rVV10 predicts that InBi3SSeTe4 [#8] has an alloy formation enthalpy from the Cm parent compounds In4SSeTe4 and Bi4SSeTe4 of 12.23 meV atom⁻¹.